Crystal	Symmetry	System	Method	Remark	Result
cubic Ti4CO3	Pm-3m	-	GW (G0W0 from PBEsol)	-	near-Fermi-level density of states (DOS, window half-width ≈ 0.4 eV) 0.578 states/eV per atom
orthorhombic W3SiO8	C222	-	SOGGA11	-	near-Fermi-level density of states (DOS, window half-width ≈ 0.4 eV) 0.249 states/eV per atom; mixing enthalpy with respect to I41/amd WO2 and I41/amd SiO2 71.26 meV/atom
tetragonal Mg3Zn2Sn	P4/mmm	neutral vacant Zn site, 54-atom supercell	BLYP	doubtful	near-Fermi-level density of states (DOS, window half-width ≈ 0.4 eV) 0.338 states/eV per atom
ZrGa2-type TiAl2	-	Sb dopant on an Al site (site 1 of 3), substitution level 1/24	DFT-r2SCAN	-	near-Fermi-level density of states (DOS, window half-width ≈ 0.4 eV) 0.434 states/eV per atom
tetragonal Hf2NbC3	I4/mmm	neutral Nb-on-Hf antisite defect, 30-atom supercell	DFT-HSE06	-	near-Fermi-level density of states (DOS, window half-width ≈ 0.4 eV) 0.202 states/eV per atom
tetragonal Sn4SeS4	I4/m	-	PBEsol+D3(BJ)	-	near-Fermi-level density of states (DOS, window half-width ≈ 0.4 eV) 0.411 states/eV per atom
B2 PtAl	Pm-3m	-	DFT-r2SCAN	-	near-Fermi-level density of states (DOS, window half-width ≈ 0.4 eV) 0.312 states/eV per atom; arithmetic mean of the Voigt and Reuss shear moduli 37.42 GPa; VRH-averaged elastic modulus E 105.9 GPa; elastic tensor component C11 216.6 GPa; elastic tensor component C12 201.7 GPa; elastic tensor component C44 92.09 GPa
tetragonal YTi3Pd12	P4/mmm	neutral vacant Ti site (site 2 of 2), 32-atom supercell	DFT-r2SCAN	-	near-Fermi-level density of states (DOS, window half-width ≈ 0.4 eV) 0.549 states/eV per atom
orthorhombic MgRuAs	Pnma	neutral vacant As site, 24-atom supercell	r2SCAN+SOC	-	near-Fermi-level density of states (DOS, window half-width ≈ 0.4 eV) 0.439 states/eV per atom
monoclinic Sr2CaPt7Si2	C2/m	neutral vacant Sr site, 36-atom supercell	DFT-HSE06	-	near-Fermi-level density of states (DOS, window half-width ≈ 0.4 eV) 0.270 states/eV per atom
rhombohedral Hf3Pd4	R-3	neutral Hf-on-Pd antisite defect (14-fold site), 28-atom supercell	DFT-HSE06	-	near-Fermi-level density of states (DOS, window half-width ≈ 0.4 eV) 0.583 states/eV per atom
trigonal HfZr3C2	P-3m1	-	MS-B86bl	-	near-Fermi-level density of states (DOS, window half-width ≈ 0.4 eV) 0.752 states/eV per atom
monoclinic Y6GaTe5	C2/m	-	DFT-HSE06	-	near-Fermi-level density of states (DOS, window half-width ≈ 0.4 eV) 0.373 states/eV per atom
orthorhombic ScZnGaAl	Pmmm	neutral C interstitial, 32-atom supercell	SG4	-	near-Fermi-level density of states (DOS, window half-width ≈ 0.4 eV) 0.311 states/eV per atom
hexagonal Sr7Ag3	P63mc	Li dopant on an Ag site, 16.7% Li substitution	DFT-PBEsol	-	near-Fermi-level density of states (DOS, window half-width ≈ 0.4 eV) 0.933 states/eV per atom
Ca2Pt6Si3	P31m	Sn substituting for Si, 1 in 9	DFT-r2SCAN	-	near-Fermi-level density of states (DOS, window half-width ≈ 0.4 eV) 0.367 states/eV per atom
orthorhombic Hf2Zr5MoC4N4	Fmm2	pair in the close arrangement	DFT-HSE06	-	near-Fermi-level density of states (DOS, window half-width ≈ 0.4 eV) 0.198 states/eV per atom
orthorhombic CuMn2Ge2	Pmma	neutral Cu self-interstitial, 30-atom supercell	HISS	-	near-Fermi-level density of states (DOS, window half-width ≈ 0.4 eV) 0.250 states/eV per atom; degree of spin polarisation around E_F -1.81 %; total magnetic moment per cell 43.38 Bohr magnetons; largest local spin magnetic moment μ_spin 3.955 Bohr magnetons
orthorhombic W6Se3S	Amm2	-	HISS	-	near-Fermi-level density of states (DOS, window half-width ≈ 0.4 eV) 0.654 states/eV per atom
hexagonal Zr5Ir3	P63/mcm	Ni dopant on an Ir site, substitution level 1/12	DFT-r2SCAN	-	near-Fermi-level density of states (DOS, window half-width ≈ 0.4 eV) 0.844 states/eV per atom
Hf3Pd3Zn2	P63/mcm	-	DFT-r2SCAN	doubtful: the average over energy may be far from the value at the Fermi level itself, and can even change the other way	near-Fermi-level density of states (DOS, window half-width ≈ 0.4 eV) 0.595 states/eV per atom
orthorhombic LiEuO2	Pnma	-	DFT-PBEsol	-	near-Fermi-level density of states (DOS, window half-width ≈ 0.4 eV) 1.211 states/eV per atom; degree of spin polarisation around E_F 100 %; largest local spin magnetic moment μ_spin 6.036 Bohr magnetons
orthorhombic IrCuB	Fdd2	neutral Cu self-interstitial, 24-atom supercell	vdW-DF3-opt1	-	near-Fermi-level density of states (DOS, window half-width ≈ 0.4 eV) 0.252 states/eV per atom
hexagonal Nb3Te4	P63/m	Cl dopant on a Te site (6-fold site), substitution level 1/16	DFT-r2SCAN	-	near-Fermi-level density of states (DOS, window half-width ≈ 0.4 eV) 0.378 states/eV per atom